Sr5Sn4 in C2/m / r²SCAN / elastic stiffness C44 29.1 GPa / elastic stiffness C55 24.7 GPa / elastic stiffness C66 25.0 GPa / elastic stiffness C15 -4.6 GPa / elastic stiffness C25 2.1 GPa / elastic stiffness C35 -11.0 GPa
Sc2MgZr4 in Cmmm / r²SCAN / μ0M 0.053 T / spin polarization P at the Fermi energy -11 %
Ta6Nb3Te2S3 in P2_1/m / r²SCAN / number of 5p electrons per tellurium atom in filled states 4.2 / EF-referenced center of mass of the occupied Te 5p partial DOS -4.03 eV / number of 3p electrons per sulfur atom in filled states 4.3 / EF-referenced center of mass of the occupied S 3p partial DOS -5.94 eV
RbPuSnTe3 in P21/m / r2SCAN+rVV10 / ΔE_hull 24 meV/atom / cohesive energy 3.62 eV atom⁻¹ / ρ_calc 5.87 g cm⁻³ / E_form (SOC) -1.018 eV atom⁻¹
CsPaH2Cl8 in P-1 / r2SCAN+rVV10 shifted to the HSE06 gap / refractive index at 589 nm in a direction 25° from the a axis 1.76 / refractive index at 589 nm for light polarized at 23° to b 1.77 / refractive index at 589 nm at 29° to the c axis 1.81
La2AuGa3 in Pmm2 / r²SCAN / average volume per atom 24.2 Å³ per atom
La2Ni2Al3 in C2/m / r²SCAN / average volume of lanthanum atoms by Bader partitioning 23.9 Å3 / average volume of nickel atoms by Bader partitioning 23.6 Å3 / average volume of aluminum atoms by Bader partitioning 14.5 Å3
La3CoIn3Ge2 in P-62m / r²SCAN / modulus of rigidity (G) 44.7 GPa / E-modulus 110 GPa / negative ratio of transverse to axial strain 0.23 / ρ_calc 7.30 g cm⁻³ / bulk modulus (K) 68.8 GPa / universal anisotropic index 0.35
K2NaOI in P4/mmm / r2SCAN+rVV10 shifted to the HSE06 gap / refractive index extrapolated to infinite wavelength 1.76 / ε∞ 3.09 / index of refraction n for 589 nm light 1.82 / static electronic birefringence 0.016 / birefringence at a wavelength of 589 nm 0.020 / direct absorption onset at α = 1 μm⁻¹ 2.63 eV
Au5Al3 in P4/mmm / r²SCAN / modulus of rigidity (G) 28.2 GPa / E-modulus 79.3 GPa / negative ratio of transverse to axial strain 0.41 / ρ_calc 13.5 g cm⁻³ / bulk modulus (K) 139 GPa / universal anisotropic index 1.9
Bi3VO7 in P-1 / r²SCAN / number of 2p electrons per oxygen atom in filled states 4.9 / DOS-weighted average of E − E_VBM over occupied O 2p states -2.56 eV
FrNiFeF6 in Imma / r2SCAN+U / valence band edge splitting ΔEv between spin channels 0.08 eV / absolute difference between majority- and minority-spin CBM energies 2.46 eV